Calculated properties

| Compound | Case | Theory | Result |
|---|---|---|---|
| GaF3 + SiCl(CH3)3 → GaClF2 + SiF(CH3)3 TS (ligand exchange, gas phase) | singlet pathway | ωB97X-D3(BJ) | imaginary frequency magnitude 172 1/cm; sum of Hirshfeld charges on the atoms of the first reactant -0.19 e |
| gas-phase protonolysis TS for Si(OCH3)4 + CH3SH → Si(OCH3)3(SCH3) + CH3OH | singlet pathway | ωB97X-D3(BJ) | imaginary frequency magnitude 327 1/cm; sum of Hirshfeld charges on the atoms of the first reactant 0.06 e |
| transition state of the gas-phase ligand exchange Ti(CH3CH(CH3)O)4 + Si2H6 → TiH(CH3CH(CH3)O)3 + CH3CH(CH3)OSiH2SiH3 | singlet pathway | ωB97X-D3(BJ) | imaginary frequency magnitude 153 1/cm; internuclear distance R(Ti–Si) of the additional bond between the two reactant fragments 2.94 Å; Ti-Si Mayer bond order (extra bond between the reactants) 0.14; sum of Hirshfeld charges on the atoms of the first reactant 0.19 e |
| transition state of the gas-phase abstraction Mo((CH3)3CN)2Cl2 + H → Mo((CH3)3CN)2Cl + HCl | doublet reaction channel | ωB97X-D3(BJ) | imaginary frequency magnitude 94 1/cm; internuclear distance R(Mo–H) of the additional bond between the two reactant fragments 1.83 Å; Mo-H Mayer bond order (extra bond between the reactants) 0.49; sum of Hirshfeld charges on the atoms of the first reactant -0.03 e; net spin population on the first reactant fragment 0.82 |
| transition state for the oxidative addition reaction RhH(CO)3 + PH3 → RhH2(PH2)(CO)3 in the gas phase | singlet pathway | ωB97X-D3(BJ) | imaginary frequency magnitude 300 1/cm; sum of Hirshfeld charges on the atoms of the first reactant 0.09 e |
| transition state for the oxidative addition reaction IrCl(CO)3 + SiH2Cl2 → IrH(SiHCl2)Cl(CO)3 in the gas phase | singlet pathway | ωB97X-D3(BJ) | imaginary frequency magnitude 71 1/cm; sum of Hirshfeld charges on the atoms of the first reactant 0.00 e |
| Ta(CH3O)5 + AlCl3 → Ta(CH3O)4Cl + Al(CH3O)Cl2 TS (ligand exchange, gas phase) | 2-step reaction in the singlet state, step 1 | ωB97X-D3(BJ) | imaginary frequency magnitude 42 1/cm; sum of Hirshfeld charges on the atoms of the first reactant 0.35 e |
| gas-phase protonolysis TS for Ta(CH3)Cl2F2 + HF → TaCl2F3 + CH4 | singlet pathway | ωB97X-D3(BJ) | imaginary frequency magnitude 623 1/cm; sum of Hirshfeld charges on the atoms of the first reactant 0.01 e |